Simulation summary

With r2SCAN+rVV10, we obtain for initially bare tetragonal SrTiO3(001), SrO-ended, after replacing 5.0 O per nm² by 2 F each (1.21 nm² cell) (remark: a rebuilt layer, which a real surface needn't reach; from a provisional projection) a mean F-Ti ICOHP (added F bonded to 3 Sr and 1 Ti, with at least one of those over 0.6 Å above it) of -2.53 eV, a mean F-Ti bond order ICOBI (added F bonded to 3 Sr and 1 Ti, with at least one of those over 0.6 Å above it) of 0.27, a mean F-Sr ICOHP (added F bonded to 3 Sr and 1 Ti, with at least one of those over 0.6 Å above it) of -0.68 eV and a mean F-Sr bond order ICOBI (added F bonded to 3 Sr and 1 Ti, with at least one of those over 0.6 Å above it) of 0.07.